With rev-vdW-DF2, we obtain for an ordered monolayer of the thiol C12H26S (R-SH → RS* + H*, R = dodecyl, H* on a surface anion) on bare GaN(10-10) (remark: this kind of calculation missed its lab check) a packing density with the lowest energy per molecule among 2.43, 3.04 and 4.06 of 4.06 molecules/nm². Calculations on the reaction MoOCl* → MoCl* + O* on Mo(111) with optB88-vdW//rev-vdW-DF2 (remark: the same calculation in rev-vdW-DF2 missed its lab check) yield an intrinsic activation energy of the surface step, from the adsorbed reactant of 0.76 eV.